At the MACE-MPA-0 (machine-learned potential) level, hexagonal TaSiC2 in P63mc shows a formation energy per atom of 0.04 eV per atom. According to MACE-MPA-0 (machine-learned potential), Ge2Si2N4SO in Cm has a formation energy per atom of -0.89 eV per atom.